KSeO<sub>3</sub>F (P-3m1)
functional: DFT-r2SCAN
mean Bader basin volume V<sub>Bader</sub> of K: 20.4 Å3
mean Bader basin volume V<sub>Bader</sub> of Se: 9.0 Å3
mean Bader basin volume V<sub>Bader</sub> of O: 19.6 Å3
mean Bader basin volume V<sub>Bader</sub> of F: 18.4 Å3